DFT results

| Formula | Space group | Case | Functional | Remark | Calculated VBM–CBM gap [eV] | measured |
|---|---|---|---|---|---|---|
| WGeO4 | #123 | - | DFT-r2SCAN | - | 0.00 | - |
| Au5Zn4Ge | #123 | at 4 GPa | rev-vdW-DF2 | - | 0.00 | - |
| TiNi6Al | #25 | - | DFT-PBEsol | - | 0.00 | - |
| GeSiO4 | #20 | +0.5% biaxial strain in the (010) plane | HSE06@PBE | - | 6.32 | - |
| Au3Cu | #11 | - | DFT-HSE06 | - | 0.00 | Au3Cu (ordered L1_2, Pm-3m): band gap 0 eV (metallic, no gap) |
| RuNiCu | #44 | at 10 GPa | WC | - | 0.00 | - |
| CsBrF6 (cesium hexafluorobromate) | #166 | +3% uniaxial strain along [0001] | DD-PBE0 | - | 7.71 | - |
| SnSi4 | #119 | - | DFT-r2SCAN | - | 0.38 | - |
| C13H10N4O5 | C2 | -3% biaxial strain in the (010) plane | HSE06+D3 | - | 2.90 | - |
| AuCd2InSe4 | I-42m | - | DFT-r2SCAN | doubtful: so small a gap may close between the k-points | 0.08 | - |
| MgHg3Se2Te2 | Cmm2 | - | DFT-HSE06 | - | 0.64 | - |
| Sr2ZnPBi | Cmc21 | at 8 GPa | HSE12 | - | 0.53 | - |
| Ni2TiO4 (nickel orthotitanate) | #227 | - | optB88-vdW | - | 0.76 | - |
| WMoS3Te | - | free-standing 2D crystal, +3.2% biaxial strain in its plane | optB88-vdW | - | 0.73 | - |
| As2O3 | R3m | -2% uniaxial strain along [1-100] | rVV10 | doubtful: it relaxed to a cell whose proportions differ from the given one's by over 8% | 2.57 | unstrained As2O3 (monoclinic, P21/c): band gap 4.0 eV |
| Ge3Si3N8 | R3 | -3% uniaxial strain along [0001] | LC-ωPBE | doubtful: the step to a band edge, which was taken from another method's bands, may not hold here | 10.47 | - |
| C6H8N8O8 | #12 | at 3 GPa | HSE06+D3 | - | 1.58 | - |
| BaFeS2O8 | P-3m1 | +0.75% uniaxial strain along [0001] | r²SCAN0 | - | 5.19 | - |
| In3AsSb2 | Cm | +0.8% uniaxial strain along [010] | SG4 | - | 0.00 | - |
| TaMoSSe3 | #164 | at 8 GPa | r²SCAN+rVV10 | - | 0.00 | - |
| AuCu | #221 | +2.4% biaxial strain in the (001) plane | LDA (VWN) | - | 0.00 | - |
| alpha-Ti3Au | #221 | - | BLYP | - | 0.00 | Ti3Au (A15, Pm-3n): band gap 0 eV (a metal, no gap) |
| RbAuH2S2 | #6 | - | GW (G0W0 from PBE) | - | 2.25 | - |
| La3NbO7 | #63 | - | GW (G0W0 from r²SCAN) | - | 4.61 | La3NbO7 (phase not stated): band gap 3.9 eV (powder) |